First-principles data

crystal & case & theory & remark & optical dielectric constant along the a axis & ε$_{∞}$ along b & ε$_{∞}$ (E ∥ c) \\
\hline
Hf-doped rutile TiO$_{2}$ (1 Hf replacing Ti in 8 formula units) & (101) epi layer, fully strained to SnO$_{2}$, sp. gr. P1, a, b, c directions of the ideal rutile cell & LDA & the same calculation in PBEsol on the r2SCAN+rVV10 structure missed its lab check; for one orientation of the dopants & 6.30 & 6.27 & 7.96 \\